DFT results

According to ωB97M-V//r²SCAN+rVV10 with a CCSD(T) cluster correction, the etch step (*O)SiF3 + HF(g) → *OH + SiF4(g) (HF breaking the last Si-O back bond, with a neighbouring group of the surface as the proton's relay; once the site has reacted with 2 HF) on a-SiO₂ with 4.1 OH/nm² (Si site with initial d(Si–F) = 1.56, 1.57, 1.57 Å and d(Si–O) = 1.60 Å, 1.45 nm² supercell) (remark: not checked against measurements; one patch of a glass that a learned potential made; one site of one small amorphous model; the surface is metastable, as it has a lower form) has an adsorption energy of the reactant in the initial state, negative when bound of -0.56 eV, an energy of the separated products relative to the separated reactants of -0.18 eV, a ΔE_rxn (separated reactants → adsorbed products, before desorption) of -0.46 eV and a desorption energy of the gaseous reaction product of 0.27 eV.

According to HSE06-D3(BJ)//r²SCAN+rVV10, the reaction C3H8(g) → CH(CH3)2* + H* (dissociative adsorption) at two neighbouring top atoms (bare C and bare C) on otherwise H-covered 4H-SiC(000-1) (0.98 nm² cell) (remark: not checked against measurements) has a ΔE_ads before reaction (negative if bound) of -0.40 eV and an overall reaction energy, from the separated reactants to the product of -3.23 eV.

At the r²SCAN+rVV10 level, the ligand transfer F* + AlCl(CH3)2 → Cl* + AlF(CH3)2, which hands Cl to a top Al atom (originally bonded to 6 F) on α-AlF₃(011̄2) at the hexacoordinated surface site (simulation cell with a 1.92 nm² cross-section parallel to the surface) (remark: not checked against measurements) shows an adsorption energy of the reactant in the initial state, negative when bound of -2.34 eV, an energy of the separated products relative to the separated reactants of 0.13 eV, a ΔE_rxn (separated reactants → adsorbed products, before desorption) of -2.74 eV and a desorption energy of the gaseous reaction product of 2.87 eV.

According to r²SCAN+rVV10, the etch step CHF3(g) → CF2 (near the surface, with no covalent bond to it) + F (on 1 Al) + H (on 1 N) (CHF3 breaking its C-F bond) on AlN(101̄0) (clean surface) (computational cell spanning 0.93 nm² in the surface plane) (remark: not checked against measurements) has an energy of adsorption before reaction (negative = favourable) of -0.82 eV and an energy of the product state with respect to the non-interacting reactants of -1.30 eV.

At the HSE06-D3(BJ)//r²SCAN+rVV10 level, the ligand transfer F* + AlH(CH3)2 → H* + AlF(CH3)2, which hands H to a top Al atom (originally bonded to 2 O and 2 F) on a-Al₂O₃ with 7.2 F/nm² (simulation cell with a 1.11 nm² cross-section parallel to the surface) (remark: not checked against measurements; one patch of a glass that a learned potential made; the surface is metastable, as it has a lower form) shows an adsorption energy of the reactant in the initial state, negative when bound of -1.91 eV and an energy of the separated products relative to the separated reactants of -0.15 eV.

At the RPBE//r²SCAN+rVV10 level, the reaction SiHCl3(g) → SiHCl2* + Cl* (dissociative adsorption) at the two atoms of one dimer (bare Ge and bare Ge) on otherwise H-covered Ge0.875Sn0.125(001)-2×1, strained to the lattice of Ge (−1.9%) (2.56 nm² cell) (remark: not checked against measurements; one random arrangement of the alloy) shows a ΔE_ads before reaction (negative if bound) of 0.17 eV and an overall reaction energy, from the separated reactants to the product of -0.60 eV.

At the r²SCAN+rVV10 level, the reaction SiH4(g) → SiH3* + H* (dissociative adsorption) at neighbouring atoms of two dimers in one row (bare Ge and bare Ge) on clean Ge(001)-2×1 (2.56 nm² cell) (remark: not checked against measurements) shows a ΔE_ads before reaction (negative if bound) of -0.37 eV and an overall reaction energy, from the separated reactants to the product of -1.32 eV.

At the rev-vdW-DF2//r²SCAN+rVV10 level, the etch step F2(g) → F (on a further Si) + F (on the site's own Si), with the surface's Si-Si (the named bond) and Si-Si parted (the first reaction of F2 near the Si-Si back bond of (*Si)2SiF2; once the site has reacted with 1 HF) on Si(111), with one H on each top Si atom (1.15 nm² cell) (remark: not checked against measurements) shows an adsorption energy of the reactant in the initial state, negative when bound of -0.09 eV and a reaction energy ΔE_r from the isolated reactants to the product of -5.91 eV.

According to RPBE//r²SCAN+rVV10, the reaction O-H* + TaCl5 → O-TaCl4* + HCl (first ligand exchange) on hydroxylated m-HfO₂(1̄11), OH_t = 2.3 nm⁻² and OH_br = 2.3 nm⁻² (t = terminal, br = bridging) (cell cross-section 1.31 nm² parallel to the surface) (remark: not checked against measurements; other bonds change too) has a ΔE_ads before reaction (negative if bound) of -1.08 eV, a reaction energy with both reactants and products at infinite separation of 0.16 eV, a ΔE_rxn from the separated reactants to the adsorbed products, prior to desorption of 0.13 eV and an energy cost of desorbing the gaseous product from the surface of 0.03 eV.

At the HSE06-D3(BJ)//r²SCAN+rVV10 level, the etch step (*N)2(*NH)Si(OH) + HF(g) → (*N)2SiF(OH)···*NH2 (HF adding across the Si-N back bond (to *NH)) on β-Si3N4(0001) with 6.0 NH2 and 6.0 NH per nm² (1.50 nm² cell) (remark: not checked against measurements) shows an energy of adsorption before reaction (negative = favourable) of -0.67 eV and an energy of the product state with respect to the non-interacting reactants of 0.53 eV.

At the HSE06-D3(BJ)//r²SCAN+rVV10 level, the reaction GeH2(g) + Cl* → GeH2Cl* (insertion in a surface bond) at a surface Ge atom next to Si on Cl-covered Si(001)-2×1 (2.36 nm² cell) (remark: not checked against measurements) shows a ΔE_ads before reaction (negative if bound) of -0.65 eV and an overall reaction energy, from the separated reactants to the product of -2.26 eV.

At the ωB97M-V//r²SCAN+rVV10 level, the etch step *AsH + HCl(g) → Cl (on 2 Ga) + *AsH-H (HCl splitting its H-Cl bond) on GaAs(100)-(2×2), ending in As dimers with one H each (simulation cell with a 1.28 nm² cross-section parallel to the surface) (remark: not checked against measurements) shows an adsorption energy of the reactant in the initial state, negative when bound of -0.32 eV and a reaction energy ΔE_r from the isolated reactants to the product of -0.71 eV.

At the RPBE//r²SCAN+rVV10 level, the reaction H2 → H* + H* (dissociative adsorption) on Mo(110)-(2×1)-O surface (0.5 ML, threefold hollow sites) (cell cross-section 1.12 nm² parallel to the surface) (remark: not checked against measurements) shows a ΔE_ads before reaction (negative if bound) of 0.23 eV and an overall reaction energy, from the separated reactants to the product of -0.47 eV.

According to HSE06-D3(BJ)//r²SCAN+rVV10, the reaction AsH3(g) + H* → AsH2* + H2(g) (exchange with a surface group; the molecule's H atom bonds to the surface group's H atom, and the rest of the molecule stays on the surface) at a surface P atom on H-capped InP(001)-2×2 (one H per dimer, 1.39 nm² cell) (remark: not checked against measurements) has a ΔE_ads before reaction (negative if bound) of -0.49 eV, a reaction energy with both reactants and products at infinite separation of 0.33 eV, a ΔE_rxn from the separated reactants to the adsorbed products, prior to desorption of 0.22 eV and an energy cost of desorbing the gaseous product from the surface of 0.11 eV.

At the r²SCAN+rVV10 level, the reaction O-InMe2* + H2O → O-InMe(OH)* + CH4 (co-reactant's ligand exchange; following O-H* + InMe3 → O-InMe2* + CH4; the grafted In is bonded to one O and one OH of the surface) on hydroxylated wurtzite ZnO(0001) (5.6 bridging OH nm⁻²) (cell cross-section 1.08 nm² parallel to the surface) (remark: not checked against measurements; the polar slab has an unscreened field) shows a ΔE_ads before reaction (negative if bound) of -1.20 eV, a reaction energy with both reactants and products at infinite separation of -1.29 eV, an energy of the separated products relative to the separated reactants, at the best site found of -1.37 eV, a ΔE_rxn from the separated reactants to the adsorbed products, prior to desorption of -1.59 eV and an energy cost of desorbing the gaseous product from the surface of 0.30 eV.

At the ωB97M-V//r²SCAN+rVV10 level, the reaction GaCl3(g) + NH2* → NH(GaCl2)* + HCl(g) (exchange with a surface group; the two bonds swap partners) at a surface Ga atom on otherwise H-terminated GaN(0001) (0.75 ML H coverage, H on an adjacent Ga, 1.05 nm² surface cell) (remark: not checked against measurements; the surface rearranged as it relaxed) shows a ΔE_ads before reaction (negative if bound) of -2.54 eV, a reaction energy with both reactants and products at infinite separation of -0.41 eV, a ΔE_rxn from the separated reactants to the adsorbed products, prior to desorption of -0.67 eV and an energy cost of desorbing the gaseous product from the surface of 0.26 eV.

According to HSE06-D3(BJ)//r²SCAN+rVV10, the reaction O-H* + SiH2(NEt2)2 → O-SiH2(NEt2)* + HNEt2 (first ligand exchange) on hydroxylated monoclinic ZrO₂(1̄11) with 4.5 bridging OH/nm² (cell cross-section 1.33 nm² parallel to the surface) (remark: not checked against measurements) has a ΔE_ads before reaction (negative if bound) of -2.33 eV, a reaction energy with both reactants and products at infinite separation of -0.83 eV and an energy of the separated products relative to the separated reactants, at the best site found of -1.54 eV.

According to r²SCAN+rVV10, the etch step SF6(g) → 2 F (each on 2 Cu) + SF4 (on 1 Cu), where the SF4 is held only through its F, with no bond from its S to the surface (SF6 breaking its S-F bond) on clean (100) surface of copper (simulation cell with a 1.01 nm² cross-section parallel to the surface) (remark: not checked against measurements) has an adsorption energy of the reactant in the initial state, negative when bound of -0.27 eV and a reaction energy ΔE_r from the isolated reactants to the product of -2.65 eV.